Computed values

Within r2SCAN+rVV10, CsCuCl₂F (#69) is found to have a nearest neighbours (Cu–F) of 1.83 Å, a nearest neighbours (Cu–Cl) of 2.21 Å and a nearest neighbours (Cs–Cl) of 3.44 Å.
Within r2SCAN, La₃Rh₂Sn₄ (#12) is found to have a nearest neighbours (Rh–Sn) of 2.64 Å, a nearest neighbours (La–Rh) of 3.09 Å and a nearest neighbours (La–Sn) of 3.31 Å.